Calculated properties

amorphous SiO2 with 4.1 OH per nm², surface O atom (bonded to Si, and to C of the adsorbate; 2.2 Å below the adsorbate-free surface's top heavy atom) beside reacted C2H4 (inserted into a surface Si-O bond), coverage 0.69 per nm²
functional: HSE06 ΔSCF on r2SCAN+rVV10 geometries
remark: its lab check passed, but had no case like this; one small patch, and a learned potential made the glass; the surface is metastable, as it has a lower form; other products may be lower
core-level O 1s binding energy (from the vacuum level of the adsorbate-free surface, calibrated to one measured line): 538.09 eV
core-level O 1s binding-energy shift (relative to the substrate's own line): -0.08 eV